DFT results

With r²SCAN, we obtain for ScCo2NiB [P4/mmm, No. 123] a volume of 12 Å³/atom.

Calculations on Sc3FeRu2 [P4/mmm, No. 123] with r²SCAN yield a field gradient Vzz (Fe) of 6.27 ×10²¹ V/m², a field gradient's asymmetry (Fe) of 0.00, a field gradient Vzz (Ru) of -1.37 ×10²¹ V/m², a field gradient's asymmetry (Ru) of 0.00, a quadrupole coupling size (Ru) of 15.2 MHz and a highest NQR line (Ru) of 4.57 MHz.

With r2SCAN+U+rVV10 shifted to the HSE06 gap, we obtain for K2CaMnBr6 [R-3, No. 148] a refractive index at long wavelengths of 1.77, an electronic permittivity of 3.12, a refractive index at 589 nm of 1.80, a birefringence at long wavelengths of 0.011, a birefringence at 589 nm of 0.012 and a Abbe number of 32.

With r²SCAN, we obtain for Ca3Pd2Zn3 [Cmcm, No. 63] a formation energy of -0.5 eV/atom.

With r2SCAN+rVV10, we obtain for Bi3SbS6 [Cmc21, No. 36] a nearest neighbours (Sb–S) of 2.48 Å and a nearest neighbours (Bi–S) of 2.63 Å.

With r2SCAN+rVV10, we obtain for HfNF [Pmmn] a hole mass (along b) of 0.37 m_e and a hole mass (along a) of 0.43 m_e.

Calculations on VF4 [P21/c, No. 14] with r2SCAN+U+rVV10 yield a mean spins with what they induce (V) of 1 μB.

With r²SCAN, we obtain for La3PtIn [C2/m, No. 12] a mean Bader basin volume (La) of 28.3 Å³, a mean Bader basin volume (Pt) of 34.8 Å³ and a mean Bader basin volume (In) of 42.1 Å³.

With r2SCAN+U, we obtain for Sr2CoScO5 [P21, No. 4] a bulk modulus of 79 GPa.

With r2SCAN+rVV10, we obtain for MgZnSe2 [Pmc21, No. 26] a bulk modulus of 58 GPa.

Calculations on CaYPt [Pnma] with r²SCAN yield a reflectance (450 nm) of 36 %, a reflectance (550 nm) of 51 %, a reflectance (633 nm) of 57 % and a reflectance (650 nm) of 58 %.

With r²SCAN, we obtain for V2Pd8Au [C2/m, No. 12] an elastic constant (C44) of 91.2 GPa, an elastic constant (C55) of 50.3 GPa, an elastic constant (C66) of 89.6 GPa, an elastic constant (C15) of -16.0 GPa, an elastic constant (C25) of -2.5 GPa and an elastic constant (C35) of 17.2 GPa.